DFT results

HSE06-D3(BJ)//r2SCAN+rVV10 with a CCSD(T) cluster correction predicts that the etch step (*O)Si(OH)3 + H2O(g) + NH3(g) → *OH + NH3(g) + Si(OH)4(g) (H2O breaking the last Si-O back bond, with NH3 as the proton's relay; once the site has reacted with 1 H2O) on α-quartz SiO2(0001) with 9.7 geminal silanols per nm² (1.44 nm² cell) (remark: not checked against measurements) has a co-adsorption energy of both molecules before reaction (negative if bound) of -1.10 eV.